## Fe3Si4(010) surface [C2/m, #12], 5.4 Å thick film
MS1 results
remark: doubtful
electronic density of states near the Fermi level (within about 0.2 eV): 0.498 states/eV per atom
spin polarization ratio near the Fermi energy: -27.79 %
maximum site-projected spin moment: 2.413 Bohr magnetons

## tusionite (MnB2SnO6), neutral hydrogen in an interstitial position (H_{i}), simulation box of 40 atoms
HSE results
computed gap between the highest occupied and lowest unoccupied levels: 1.333 eV
total spin magnetic moment of the cell: 19 Bohr magnetons
maximum site-projected spin moment: 4.444 Bohr magnetons

## V12Al3Ge [Pmmm, #47], neutral vanadium vacancy (Vac_{V}) (site 3 of 5), 32-atom cell, chemical potentials of the pure elements
r²SCAN results
formation energy E_f: 2.7 eV

## La3Ni2N3Sb2 [I4/mmm]
GGA-PBEsol results
electronic density of states near the Fermi level (within about 0.4 eV): 0.284 states/eV per atom